Within rev-vdW-DF2, a neutral missing Co atom (14-fold site) in RuCo2Ni3Al6 (I4mm, No. 107) (vs. pure elements, 24 atoms/cell) (remark: doubtful: it includes the strain energy of another functional's geometry) is found to have an E_f of 0.92 eV.

Within PBEsol, the (100) face of LiMgBN2 (I-4m2, No. 119) (slab thickness = 15.1 Å) is found to have an IP of 4.84 eV.

Hf6Zr2Mn (P-62m, No. 189) was studied in r²SCAN, where its lattice parameter along the a axis equals 8.252 Å and its unit-cell parameter c equals 3.246 Å.

Within HSE06, the (001) surface of LaRhGe2 (Cmcm) (8.7 Å film) is found to have a computed electronic band gap of 0.00 eV.

Bi4S2SeTe3 (Imm2) was studied in MACE-MPA-0 (machine-learned potential), where its mean atomic volume equals 30.9 Å³ per atom.

Within r²SCAN, Sc3Rh2In3 (P-62m, No. 189) is found to have a mean atomic volume of 19.7 Å³ per atom.

Pt5Ge2 (C2/c, No. 15) was studied in PET-MAD-S 1.6 (machine-learned potential) (remark: doubtful), where its bulk modulus equals 197 GPa.

Within WC, the (110) face of antifluorite lithium sulphide (slab thickness = 12.0 Å) (remark: doubtful: it includes the strain energy of another functional's geometry) is found to have a γ_surf of 0.57 J/m².